Computed values

When a neutral As vacancy (site 3 of 4) in Ga2AlAs3 in R3 (48-atom cell) is calculated with r2SCAN+rVV10 (remark: doubtful), the net spin moment of the cell is 0.250 μB and the largest spin moment on one atom is 0.022 μB.
We ran r2SCAN+D3(BJ) on a neutral native Al interstitial (Al_i) in Ga2Al3BAs6 in Cm (calculated in a cell of 72 atoms) and found that its net spin moment of the cell is 1 μB and its largest spin moment on one atom is 0.089 μB.
We ran r2SCAN on a Te-on-Hg substitution (Te_Hg) in wurtzite-stannite Cu2HgSiS4 (substitution level 1/4) and found that its net spin moment of the cell is 2 μB and its largest spin moment on one atom is 0.481 μB.
We ran r2SCAN+rVV10 on neutral Mn on the Ti site (Mn_Ti) in TiMnCoSn in F-43m (calculated in a cell of 32 atoms) (remark: doubtful: the cells may be in different spin or electronic states, so their differences needn't come from the stated change) and found that its net spin moment of the cell is 23 μB.
We ran r2SCAN on a neutral Se-site vacancy (V_Se) (next to 4 Mg) in BaMg2MnSe4 in P2_1/m (calculated in a cell of 32 atoms) and found that its net spin moment of the cell is 0.001 μB and its largest spin moment on one atom is 4.088 μB.
When an As-on-S substitution (As_S) (site 3 of 3) in alpha-gadolinium sesquisulfide (substitution level 1/24) is calculated with r2SCAN, the net spin moment of the cell is 113 μB and the largest spin moment on one atom is 6.811 μB.
We ran PBEsol on a Mn-on-Sc substitution (Mn_Sc) in thortveitite (scandium disilicate) (substitution level 1/6) and found that its net spin moment of the cell is 4 μB and its largest spin moment on one atom is 3.635 μB.
We ran HSE06 on a Sn-on-Sb substitution (Sn_Sb) (site 1 of 3) in In3Al2As2Sb3 in R3m (with 11.1% tin) (remark: doubtful) and found that its net spin moment of the cell is 0.007 μB and its largest spin moment on one atom is 0.000 μB.
We ran r2SCAN+rVV10 on neutral Zn on the S site (Zn_S) in Be2Zn3SSe4 in I-4m2 (calculated in a cell of 50 atoms) and found that its net spin moment of the cell is 2 μB and its largest spin moment on one atom is 0.213 μB.
We ran r2SCAN on a S-on-O substitution (S_O) (site 3 of 3) in KFeTi2O6 in C2/c (substitution level 1/24) (remark: not the ground state) and found that its net spin moment of the cell is 20 μB and its largest spin moment on one atom is 3.806 μB.
When a neutral O vacancy (4-fold site) in Sr2IrInO6 in C2/m (30-atom cell) is calculated with HSE06, the net spin moment of the cell is 4 μB and the largest spin moment on one atom is 1.015 μB.
We ran r2SCAN+rVV10 on a neutral O vacancy (site 2 of 3) in Sc2MnNiO6 in P21/c (40-atom cell) (remark: not the ground state) and found that its net spin moment of the cell is 20 μB and its largest spin moment on one atom is 3.199 μB.
When a neutral F-site vacancy (V_F) (next to 1 Ni) in a sheet of NiBi2F8 (calculated in a cell of 33 atoms) is calculated with BEEF-vdW, the net spin moment of the cell is 5 μB and the largest spin moment on one atom is 1.646 μB.
We ran PBEsol on a neutral Y-site vacancy (V_Y) (site 3 of 3) in La2Y3LuO9 in P3m1 (calculated in a cell of 45 atoms) and found that its net spin moment of the cell is 3 μB and its largest spin moment on one atom is 0.213 μB.
When Mg6W3O14N in P1 (long dopant–dopant distance) is calculated with r2SCAN, the net spin moment of the cell is 2 μB and the largest spin moment on one atom is 0.669 μB.
We ran PBEsol on a Lu-on-Sr substitution (Lu_Sr) in strontium trisulfide (SrS3) in Aea2 (with 25% lutetium) (remark: doubtful: the moment doesn't fit the electron count, so bands are partly filled on this k-mesh) and found that its net spin moment of the cell is 0.749 μB and its largest spin moment on one atom is 0.165 μB.
When a neutral Al-site vacancy (V_Al) (site 2 of 2) in BeAl2Te4 in I-4 (calculated in a cell of 35 atoms) is calculated with AM05, the net spin moment of the cell is 0.997 μB and the largest spin moment on one atom is 0.115 μB.
We ran rev-vdW-DF2 on a Cl-on-O substitution (Cl_O) in SrRu2O6 in P-31m (substitution level 1/18) and found that its net spin moment of the cell is 1.065 μB and its largest spin moment on one atom is 0.543 μB.
When Cr substituting for Ge in Zr3GeO8 in I-42m (1 in 4) is calculated with r2SCAN, the net spin moment of the cell is 2 μB and the largest spin moment on one atom is 1.657 μB.
We ran HSE06+D3(BJ) on a neutral P-site vacancy (V_P) in silicon phosphide (SiP) in P-3m1 (calculated in a cell of 36 atoms) (remark: doubtful) and found that its net spin moment of the cell is 0.250 μB and its largest spin moment on one atom is 0.013 μB.
When a Sc-on-Cu substitution (Sc_Cu) in chalcopyrite copper indium telluride (substitution level 1/8) is calculated with r2SCAN (remark: doubtful: the moment doesn't fit the electron count, so bands are partly filled on this k-mesh), the net spin moment of the cell is 0.501 μB and the largest spin moment on one atom is 0.220 μB.
We ran mBEEF on a neutral Al-site vacancy (V_Al) in a sheet of AlGeTe3 (calculated in a cell of 40 atoms) (remark: doubtful) and found that its net spin moment of the cell is 3 μB.
When a Ge-on-N substitution (Ge_N) in zinc cyanamide (ZnCN2) in C2 (substitution level 1/16) is calculated with r2SCAN+rVV10, the net spin moment of the cell is 1 μB and the largest spin moment on one atom is 0.112 μB.
We ran PBEsol on As substituting for S (site 2 of 4) in MgZn3S2Se2 in P3m1 (1 in 12) (remark: doubtful: the moment doesn't fit the electron count, so bands are partly filled on this k-mesh) and found that its net spin moment of the cell is 0.556 μB and its largest spin moment on one atom is 0.117 μB.
When a neutral Hg-site vacancy (V_Hg) in HgPbO3 in R-3 (calculated in a cell of 40 atoms) is calculated with r2SCAN, the net spin moment of the cell is 2.074 μB and the largest spin moment on one atom is 0.173 μB.
We ran rVV10 on Gd substituting for Bi in GeBi2Te4 in R-3m (1 in 8) and found that its net spin moment of the cell is 7 μB and its largest spin moment on one atom is 6.957 μB.
We ran PBEsol on Cl substituting for O in TlSbO3 in R-3 (1 in 18) and found that its net spin moment of the cell is 1 μB and its largest spin moment on one atom is 0.152 μB.
We ran PBEsol+SOC on a Fe-on-Pt substitution (Fe_Pt) (next to 3 Ca, 3 In, 1 La and 4 Pt) in CaLaPt4In2 in P-6m2 (substitution level 1/16) (remark: doubtful) and found that its net spin moment of the cell is 2.248 μB.
When a Ge-on-Ga substitution (Ge_Ga) (site 2 of 2) in In3Ga2As4Sb in R3m (substitution level 1/8) is calculated with PBEsol (remark: doubtful), the net spin moment of the cell is 0.376 μB and the largest spin moment on one atom is 0.048 μB.
We ran HISS on a neutral Ag-site vacancy (V_Ag) (site 1 of 2) in CrAg3S4 in I-42m (calculated in a cell of 32 atoms) and found that its net spin moment of the cell is 3 μB and its largest spin moment on one atom is 2.178 μB.
When a neutral Rb-site vacancy (V_Rb) (site 2 of 3) in Rb3KCu2P2 in Pm (calculated in a cell of 32 atoms) is calculated with r2SCAN (remark: doubtful: the moment doesn't fit the electron count, so bands are partly filled on this k-mesh), the net spin moment of the cell is 0.502 μB and the largest spin moment on one atom is 0.064 μB.
We ran r2SCAN+rVV10 on an Ir-on-Mo substitution (Ir_Mo) (site 1 of 2) in beta′-molybdenum(VI) oxide in P2_1/c (substitution level 1/8) and found that its net spin moment of the cell is 3 μB and its largest spin moment on one atom is 1.018 μB.